Calculated properties

Hf(Al)–V(Al) in wurtzite aluminum nitride (charge 0, spin 1, about Cs symmetry, nucleus: N with 2 Al at 1.81 Å and 1 Hf at 1.95 Å, 3.31 Å from the atom with the most spin) was studied in DFT-HSE06, where its spin-up minus spin-down p occupation in the atom's PAW sphere equals 0.031 electrons. Within DFT-HSE06, F(O)–N(O) in baddeleyite (zirconium dioxide) (charge +1, spin 1/2, on the O site with 3 Zr at a mean 2.09 Å and the O site with 3 Zr at a mean 2.09 Å, about C1 symmetry, nucleus: N with 3 Zr at 2.13 to 2.20 Å, part of the defect and with the most spin) (remark: this charge is never the stable one) is found to have a spin-up minus spin-down p occupation in the atom's PAW sphere of 0.516 electrons.